DFT results

amorphous InGaZnO4 with a low mass density of 5.53 g cm⁻³, O atom (bonded to 3 In; 3.33 Å from the defect) at interstitial H (charge +1; as a hydroxyl; nearest metals Ga at 2.3 Å, Ga at 2.3 Å, Zn at 2.5 Å, In at 2.9 Å and In at 3.0 Å) by r2SCAN meta-GGA (remark: not checked against measurements; a learned potential made the glass; includes a lasting rearrangement of the glass; without the cell's charged background, about 0.2 eV higher per unit of positive charge; with the core hole its sign may differ) -> initial-state O 1s core-level binding energy shift relative to the O average in the defect-free film -0.38 eV, O 1s binding energy shift in the initial-state approximation, relative to the same atom without the defect 0.19 eV